Cu3 Mo2 Ni1 [P-6m2, no. 187]; r²SCAN; ΔHf: 0.3 eV atom⁻¹